Compound, Space group, Case, Method, Thermoelectric power (TEP) at 300 K with doping of 1e+18 per cubic centimetre [uV/K], Thermoelectric power (TEP) at 300 K with doping of 1e+19 per cubic centimetre [uV/K], Thermoelectric power (TEP) at 300 K with doping of 1e+20 per cubic centimetre [uV/K], Thermoelectric power (TEP) at 300 K with doping of 1e+21 per cubic centimetre [uV/K]
alpha-WO3, P4/nmm, conduction-band electrons, HSE06 with spin–orbit coupling, -497, -301, -118, -15
NaBe4SbO7, P63mc, conduction-band electrons, HSE06 with spin–orbit coupling, -451, -261, -120, -33